Simulation summary

Formula & Case & Theory & Cu-Si distance (new bond in the first product) [Å] & Cu-Si Mayer bond order (new bond in the first product) & Hirshfeld charge on the Cu in the first product [e] & H-O distance (new bond in the second product) [Å] & H-O Mayer bond order (new bond in the second product) \\
\hline
gas-phase silylation Cu(hfac)(vtms) + SiH4 → Cu(SiH3)(vtms) + Hhfac & Hhfac: hexafluoroacetylacetone (enol), hfac: hexafluoroacetylacetonate, vtms: vinyltrimethylsilane, SiC5H12 & ωB97X-D3(BJ) & 2.29 & 0.98 & 0.26 & 0.99 & 0.88 \\